DFT results

[HSE06] one F atom replacing one O atom in amorphous In-Ga oxide (In:Ga atomic ratio 3:1), at an O site originally bonded to Ga at 1.81 Å, Ga at 1.99 Å, In at 2.10 Å, Fermi level at the conduction band minimum, against ½F2 and ½O2 (remark: a learned potential made the glass; not checked against measurements; one site in one model): formation energy (charge +1) = -1.05 eV
[RPBE//rev-vdW-DF2] SiF(ads) on NiSi2(111) with Si termination (remark: the same calculation in rev-vdW-DF2 missed its lab check): formation energy (against HF(g), SiH4(g) and H2(g)) = -0.65 eV